DFT results

* rutile TiO₂ supercell (16 formula units) containing 1 oxygen vacancy and 2 Al substituting for Ti, lowest-energy configuration found, (110) film strained 50% of the way to the MoO₂ lattice, space group Cm, ideal rutile axes with a ≤ b: r2SCAN+rVV10 (remark: not checked against measurements; the rutile cell can't hold a distortion that may lower it; for one orientation of the dopants; undoped rutile TiO2 comes out much too soft; includes local shifts around the defects) mean polar displacement of Ti along a 0.036 Å, mean polar displacement of Ti along b 0.036 Å, mean polar displacement of Ti along c 0.019 Å
* perovskite-type CaTiO₃ in which yttrium replaces 1 of the calcium atoms and aluminum replaces 1 of the titanium atoms in 8 formula units, SG P1, 1 SQS cell, unstressed, pc axes a ≤ b ≤ c: DFT (PBEsol) (remark: not checked against measurements; includes local shifts around the defects) mean polar displacement of Ti along a 0.003 Å, mean polar displacement of Ti along b 0.018 Å, mean polar displacement of Ti along c 0.024 Å
* rutile cell of 8 TiO₂ formula units with substitution of 1 Al for Ti and 1 F for O, (001) epilayer, -2% biaxial strain, most stable atomic arrangement identified, sp. gr. Cm, ideal rutile crystal axes chosen so that a ≤ b: r2SCAN+rVV10 (remark: not checked against measurements; undoped rutile TiO2 comes out much too soft; includes local shifts around the defects) mean polar displacement of Ti along a 0.007 Å, mean polar displacement of Ti along b 0.007 Å, mean polar displacement of Ti along c 0.051 Å, ionic polarization from formal charges 8.6 μC/cm²
* SrTiO₃ in its perovskite form, I4cm film in (001) orientation, strained -2% along both in-plane directions, a ≤ b in the pseudocubic basis: DFT-LDA (remark: not checked against measurements; omits the quantum motion that keeps real SrTiO3 non-polar) mean polar displacement of Ti along a 0.000 Å, mean polar displacement of Ti along b 0.000 Å, mean polar displacement of Ti along c 0.079 Å
* anatase TiO2 with 2 La for Ti and 1 Mo for Ti in 8 formula units, lowest arrangement found, stress-free, space group P1, the ideal anatase cell's axes a ≤ b: DFT-LDA (remark: not checked against measurements; the anatase cell is probably only metastable; the anatase cell is partly reconstructed; includes local shifts around the defects) mean polar displacement of Ti along a 0.001 Å, mean polar displacement of Ti along b 0.180 Å, mean polar displacement of Ti along c 0.049 Å, ionic polarization from formal charges 9.1 μC/cm²
* perovskite cell of 8 BaTiO₃ units with 2 of its barium atoms replaced by calcium, single SQS, zero stress, space group P4mm, pseudocubic axes a ≤ b ≤ c: DFT (PBEsol) (remark: not checked against measurements; the perovskite cell's tilts and polarity may come from its cation order; includes local shifts around the defects) mean polar displacement of Ti along a 0.000 Å, mean polar displacement of Ti along b 0.000 Å, mean polar displacement of Ti along c 0.188 Å
* perovskite cell of 8 SrTiO₃ units with 4 of its strontium atoms replaced by barium, one quasi-random cell, (001) film at +1% biaxial strain, space group Ama2, pseudocubic axes a ≤ b: DFT (PBEsol) (remark: not checked against measurements; for one orientation of the dopants; omits the quantum motion that keeps real SrTiO3 non-polar; includes local shifts around the defects) mean polar displacement of Ti along a 0.113 Å, mean polar displacement of Ti along b 0.113 Å, mean polar displacement of Ti along c 0.000 Å
* Er-substituted SrTiO₃ perovskite (2 Er replacing Ti, 1 O vacancy, 4-f.u. cell), most stable configuration found, stress-free, Pm symmetry, pseudocubic setting (a ≤ b ≤ c): DFT (PBEsol) (remark: not checked against measurements; omits the quantum motion that keeps real SrTiO3 non-polar; includes local shifts around the defects) mean polar displacement of Ti along a 0.030 Å, mean polar displacement of Ti along b 0.054 Å, mean polar displacement of Ti along c 0.000 Å, ionic polarization from formal charges 2.4 μC/cm²
* rutile TiO2 with 4 Ce for Ti in 8 formula units, one quasi-random cell, stress-free, space group P1, the ideal rutile cell's axes a ≤ b: DFT (PBEsol) (remark: not checked against measurements; the rutile cell is partly reconstructed; undoped rutile TiO2 comes out much too soft; includes local shifts around the defects) mean polar displacement of Ti along a 0.107 Å, mean polar displacement of Ti along b 0.106 Å, mean polar displacement of Ti along c 0.183 Å
* anatase-structured TiO₂–HfO₂ ordered as a (001) superlattice, 1 and 1 cation planes in turn, stress-free, space group C2, the ideal anatase cell's axes a ≤ b: DFT (PBEsol) (remark: not checked against measurements) mean polar displacement of Ti along a 0.107 Å, mean polar displacement of Ti along b 0.107 Å, mean polar displacement of Ti along c 0.000 Å
* perovskite cell of 8 CaTiO₃ units with 6 of its titanium atoms replaced by hafnium, SG P1, 1 SQS cell, unstressed, pc axes a ≤ b ≤ c: DFT (PBEsol) (remark: not checked against measurements; includes local shifts around the defects) mean polar displacement of Ti along a 0.014 Å, mean polar displacement of Ti along b 0.000 Å, mean polar displacement of Ti along c 0.134 Å
* rutile TiO2 with 2 Sn for Ti in 8 formula units, one quasi-random cell, stress-free, space group P1, the ideal rutile cell's axes a ≤ b: r2SCAN+rVV10 (remark: not checked against measurements; functionals disagree on how polar it is; undoped rutile TiO2 comes out much too soft; includes local shifts around the defects) mean polar displacement of Ti along a 0.005 Å, mean polar displacement of Ti along b 0.047 Å, mean polar displacement of Ti along c 0.009 Å
* perovskite cell of 8 BaTiO₃ units with 1 of its titanium atoms replaced by silicon, stress-free, space group Cm, pseudocubic axes a ≤ b ≤ c: r2SCAN+rVV10 (remark: not checked against measurements; functionals give different space groups; includes local shifts around the defects) mean polar displacement of Ti along a 0.059 Å, mean polar displacement of Ti along b 0.059 Å, mean polar displacement of Ti along c 0.175 Å
* Ruddlesden-Popper Sr3Ti2O7 with 1 La for Sr and 1 Al for Ti in 2 formula units, lowest arrangement found, stress-free, space group Pm, the ideal Ruddlesden-Popper cell's axes a ≤ b: DFT-LDA (remark: not checked against measurements; functionals disagree on whether it's polar; its symmetry isn't settled; includes local shifts around the defects) mean polar displacement of Ti along a 0.000 Å, mean polar displacement of Ti along b 0.000 Å, mean polar displacement of Ti along c 0.008 Å, ionic polarization from formal charges 0.1 μC/cm²
* rutile cell of 8 TiO₂ formula units in which zirconium replaces 5 of the titanium atoms, one quasi-random arrangement, cell and ions relaxed, Imm2, parent rutile cell axes chosen with a ≤ b: DFT (PBEsol) (remark: not checked against measurements; undoped rutile TiO2 comes out much too soft; includes local shifts around the defects) mean polar displacement of Ti along a 0.124 Å, mean polar displacement of Ti along b 0.124 Å, mean polar displacement of Ti along c 0.000 Å
* SrTiO₃ perovskite (2 La_Sr + 1 Sr vacancy per 4 f.u.), lowest arrangement found, stress-free, space group Amm2, pseudocubic axes a ≤ b ≤ c: r2SCAN+rVV10 (remark: not checked against measurements; omits the quantum motion that keeps real SrTiO3 non-polar; includes local shifts around the defects) mean polar displacement of Ti along a 0.000 Å, mean polar displacement of Ti along b 0.045 Å, mean polar displacement of Ti along c 0.000 Å
* Sn-doped anatase TiO₂ (1 Sn replacing Ti per 8 f.u.), (101) film at +2% biaxial strain, space group Cm, the ideal anatase cell's axes: r2SCAN+rVV10 (remark: not checked against measurements; includes local shifts around the defects) mean polar displacement of Ti along a 0.005 Å, mean polar displacement of Ti along b 0.000 Å, mean polar displacement of Ti along c 0.003 Å, ionic polarization from formal charges 0.9 μC/cm²
* a (111) superlattice of perovskite SrTiO3 and SrHfO3, 2 and 2 cation planes in turn, stress-free, space group Pc, pseudocubic axes a ≤ b ≤ c: r2SCAN+rVV10 (remark: not checked against measurements; omits the quantum motion that keeps real SrTiO3 non-polar) mean polar displacement of Ti along a 0.017 Å, mean polar displacement of Ti along b 0.006 Å, mean polar displacement of Ti along c 0.006 Å, ionic polarization from formal charges 0.5 μC/cm²
* rutile TiO2 with 1 Al for Ti and 1 interstitial H in 8 formula units, lowest arrangement found, (101) film clamped to the lattice of IrO2, space group P1, the ideal rutile cell's axes: DFT-LDA (remark: not checked against measurements; for one orientation of the dopants; undoped rutile TiO2 comes out much too soft; includes local shifts around the defects) mean polar displacement of Ti along a 0.013 Å, mean polar displacement of Ti along b 0.020 Å, mean polar displacement of Ti along c 0.042 Å, ionic polarization from formal charges 7.7 μC/cm²
* Al-substituted rutile TiO₂ with interstitial hydrogen (8-f.u. supercell, 1 Al_Ti, 1 H_i), most stable ordering identified (P1), optimized at zero stress, undistorted rutile axes labeled so that a ≤ b: DFT (PBEsol) (remark: not checked against measurements; undoped rutile TiO2 comes out much too soft; includes local shifts around the defects) mean polar displacement of Ti along a 0.046 Å, mean polar displacement of Ti along b 0.004 Å, mean polar displacement of Ti along c 0.053 Å, ionic polarization from formal charges 11.9 μC/cm²
* perovskite SrTiO3 with 1 Hf for Ti in 4 formula units, (001) film at +3% biaxial strain, space group P2, pseudocubic axes a ≤ b: DFT (PBEsol) (remark: not checked against measurements; for one orientation of the dopants; its symmetry isn't settled; omits the quantum motion that keeps real SrTiO3 non-polar; includes local shifts around the defects) mean polar displacement of Ti along a 0.144 Å, mean polar displacement of Ti along b 0.144 Å, mean polar displacement of Ti along c 0.000 Å
* perovskite cell of 8 BaTiO₃ units with 1 of its barium atoms replaced by calcium, stress-free, space group Cm, pseudocubic axes a ≤ b ≤ c: DFT (PBEsol) (remark: not checked against measurements; functionals give different space groups; includes local shifts around the defects) mean polar displacement of Ti along a 0.073 Å, mean polar displacement of Ti along b 0.073 Å, mean polar displacement of Ti along c 0.143 Å
* perovskite SrTiO3 with 1 Al for Ti and 1 Nb for Ti in 8 formula units, lowest arrangement found, stress-free, space group Pm, pseudocubic axes a ≤ b ≤ c: r2SCAN+rVV10 (remark: not checked against measurements; omits the quantum motion that keeps real SrTiO3 non-polar; includes local shifts around the defects) mean polar displacement of Ti along a 0.029 Å, mean polar displacement of Ti along b 0.027 Å, mean polar displacement of Ti along c 0.000 Å
* anatase TiO2 with 2 Y for Ti and 1 O vacancy in 8 formula units, lowest arrangement found, stress-free, space group P1, the ideal anatase cell's axes a ≤ b: DFT (PBEsol) (remark: not checked against measurements; the anatase cell is probably only metastable; the anatase cell is partly reconstructed; an anion lies between two sites, so this means little; includes local shifts around the defects) mean polar displacement of Ti along a 0.038 Å, mean polar displacement of Ti along b 0.006 Å, mean polar displacement of Ti along c 0.054 Å, ionic polarization from formal charges 13.6 μC/cm²
* Dy-doped anatase TiO₂ with 2 Dy substituting for Ti and 1 oxygen vacancy per 12 formula units, stress-free P1 structure, lowest-energy arrangement identified, parent anatase axes, a ≤ b: DFT (PBEsol) (remark: not checked against measurements; the anatase cell is partly reconstructed; includes local shifts around the defects) mean polar displacement of Ti along a 0.044 Å, mean polar displacement of Ti along b 0.057 Å, mean polar displacement of Ti along c 0.108 Å
* rutile cell of 16 TiO₂ formula units with substitution of 1 Sr for Ti and 2 F for O, most stable ordering identified (P1), optimized at zero stress, undistorted rutile axes labeled so that a ≤ b: DFT-LDA (remark: not checked against measurements; the rutile cell can't hold a distortion that may lower it; undoped rutile TiO2 comes out much too soft; includes local shifts around the defects) mean polar displacement of Ti along a 0.002 Å, mean polar displacement of Ti along b 0.027 Å, mean polar displacement of Ti along c 0.000 Å
* BaTiO₃ in its perovskite form, (111) film at +2% biaxial strain, space group Cm, pseudocubic axes a ≤ b ≤ c: DFT (PBEsol) (remark: not checked against measurements) mean polar displacement of Ti along a 0.131 Å, mean polar displacement of Ti along b 0.134 Å, mean polar displacement of Ti along c 0.134 Å
* rutile TiO₂ supercell (8 formula units) containing 1 oxygen vacancy and 2 Y substituting for Ti, lowest-energy config. found, (110) film strained to match IrO₂, s.g. P1, ideal rutile axes a ≤ b: DFT-LDA (remark: not checked against measurements; the rutile cell is partly reconstructed; functionals disagree on how polar it is; for one orientation of the dopants; undoped rutile TiO2 comes out much too soft; includes local shifts around the defects) mean polar displacement of Ti along a 0.036 Å, mean polar displacement of Ti along b 0.003 Å, mean polar displacement of Ti along c 0.074 Å
* rutile TiO2 with 2 Y for Ti and 1 O vacancy in 12 formula units, lowest arrangement found, stress-free, space group P1, the ideal rutile cell's axes a ≤ b: r2SCAN+rVV10 (remark: not checked against measurements; the rutile cell can't hold a distortion that may lower it; functionals disagree on whether it's polar; undoped rutile TiO2 comes out much too soft; includes local shifts around the defects) mean polar displacement of Ti along a 0.040 Å, mean polar displacement of Ti along b 0.047 Å, mean polar displacement of Ti along c 0.021 Å
* CaTiO₃ perovskite (2 Y_Ca + 1 Ca vacancy per 8 f.u.), most stable configuration found, stress-free, Pm symmetry, pseudocubic setting (a ≤ b ≤ c): DFT-LDA (remark: not checked against measurements; the perovskite cell's tilts and polarity may come from its cation order; includes local shifts around the defects) mean polar displacement of Ti along a 0.000 Å, mean polar displacement of Ti along b 0.035 Å, mean polar displacement of Ti along c 0.070 Å
* Ca₃Ti₂O₇ in the Ruddlesden-Popper structure, (001) film at -2% biaxial strain, space group Cmc21, the ideal Ruddlesden-Popper cell's axes a ≤ b: r2SCAN+rVV10 (remark: not checked against measurements) mean polar displacement of Ti along a 0.012 Å, mean polar displacement of Ti along b 0.012 Å, mean polar displacement of Ti along c 0.000 Å
* perovskite CaTiO3 with 1 Sc for Ti and 1 Nb for Ti in 8 formula units, lowest arrangement found, stress-free, space group P1, pseudocubic axes a ≤ b ≤ c: r2SCAN+rVV10 (remark: not checked against measurements; includes local shifts around the defects) mean polar displacement of Ti along a 0.009 Å, mean polar displacement of Ti along b 0.007 Å, mean polar displacement of Ti along c 0.056 Å